Calculated properties

crystal & space group & theory & atomic volume [Å³ per atom] \\
\hline
monoclinic Zr$_2$SnGeSi$_2$N$_8$ & Pm, monoclinic & GGA-PBEsol & 13.7 \\
cubic BeCoNiGe & F-43m, cubic & MACE-MPA-0 (machine-learned potential) & 10.5 \\
GeSb2Te4 & R3m & DFT-LDA & 29.8 \\
rhombohedral Sn$_4$S$_6$TeSe & R3m, rhombohedral & PET-OMAD-S (machine-learned potential) & 24.4 \\